Task: estimate the PW91 result for SnPTe3 (P2_1/c).
Answer: direction-averaged hole mass mh (harmonic mean) 1.215 mₑ

Task: estimate the DFT-LDA result for cubic strontium titanate (P = 20 GPa) (remark: doubtful).
Answer: direction-averaged hole mass mh (harmonic mean) 1.036 mₑ

Q: What does DFT (PBEsol) give for a 2D sheet of MoSeTe?
A: The direction-averaged hole mass mh (harmonic mean) is 0.849 mₑ and the mean in-plane stiffness (2D Young's modulus) is 100.7 N/m.

Q: What does r2SCAN meta-GGA give for InSc2BN4 (Cm) (-1.5% biaxial strain in the (010) plane)?
A: The direction-averaged hole mass mh (harmonic mean) is 1.275 mₑ.

Q: What does DFT-LDA give for Mo4Se5S3 (Cm) (uniaxially strained by +1% along [010], zero transverse strain)?
A: The direction-averaged hole mass mh (harmonic mean) is 0.872 mₑ, the energy difference ΔE with respect to the unstrained lattice is 1.216 meV/atom and the applied uniaxial stress (σ > 0 for tension) is 2.051 GPa.

Task: estimate the DFT-LDA result for a 2D sheet of TiPbBr6 (uniaxial strain of +3.2% parallel to the shortest primitive vector, no Poisson relaxation).
Answer: direction-averaged hole mass mh (harmonic mean) 1.064 mₑ, energy difference ΔE with respect to the unstrained lattice 1.299 meV/atom and uniaxial stress (tension positive) 0.322 N/m

Q: What does RPBE give for Al2GaInO6 (R3)?
A: The direction-averaged hole mass mh (harmonic mean) is 1.838 mₑ.

Q: What does DFT (PBE) give for tetragonal germanium dioxide?
A: The direction-averaged hole mass mh (harmonic mean) is 1.315 mₑ.

Task: estimate the revPBE+D3(BJ) result for B5P4Sb (Imm2).
Answer: direction-averaged hole mass mh (harmonic mean) 0.352 mₑ

Q: What does DFT (PBEsol) give for TiSnSi2O8 (C2) (on the lattice of SnSi2GeO8)?
A: The direction-averaged hole mass mh (harmonic mean) is 3.240 mₑ.

Q: What does DFT (PBEsol) give for Ge2N2O (Cmc21) (+1% biaxial strain in the (001) plane) (remark: doubtful)?
A: The direction-averaged hole mass mh (harmonic mean) is 1.622 mₑ.

Task: estimate the DFT (PBEsol) result for Sc2AlN3 (C2/m).
Answer: direction-averaged hole mass mh (harmonic mean) 0.303 mₑ